1. Ti (titanium) (P6_3/mmc), substitutional Nb on the Ti site at the maximum of the generalized stacking fault energy (GSFE) curve for 1/3[-12-10] slip on the (10-10) plane: r2SCAN (remark: this method probably overstates the magnetism) d_min(Nb–X) at the site nearest the fault plane, X = any neighboring atom 2.708 Å, shortest bond length of Nb in the bulk-like region away from the fault 2.879 Å